{"compound": "orthorhombic Ge5Si9", "space_group": "Imm2, no. 44", "system": "under +3.38% shear between [100] and [001]", "method": "GGA-PBEsol", "mean distance to the nearest neighbour [Å]": 2.367, "shortest distance from Ge to its first shell of neighbours [Å]": 2.380, "longest distance from Ge to its first shell of neighbours [Å]": 2.449}
{"compound": "FePtNi2", "space_group": "Cmmm", "method": "RPBE", "magnetic moment [μB/atom]": 1.12}